formula, system, functional, remark, "H binding energy relative to interstitial H 4.9 Å into a-In2O3, positive if bound, E_F at the VBM of a-In2O3 [eV]", "hydrogen binding energy with respect to interstitial H 4.9 Å into amorphous In2O3 (positive = bound), Fermi level in the middle of the amorphous In2O3 band gap [eV]", "hydrogen binding energy with respect to interstitial H 4.9 Å into amorphous In2O3 (positive = bound), Fermi level at the conduction-band minimum of amorphous In2O3 [eV]"
V_O–H complex near the a-HfO2/a-In2O3 interface, "z = 1.3 Å into amorphous In2O3, with z = 0 at interface 1", DFT-HSE06, one site in one model; a nearby site is lower; a lower state of another sort isn't counted; a lower structure may be missing; the passivant doesn't stay bonded at the defect; its depth differs with its charge; not checked against measurements, -0.52, -0.52, -0.52